First-principles data

Calculations on Li2VF5 in C2/c with r²SCAN+U, Reuss's bound at 300 K yield a Reuss bound on the bulk modulus at T = 300 K calculated with r²SCAN+U of 50.9 GPa.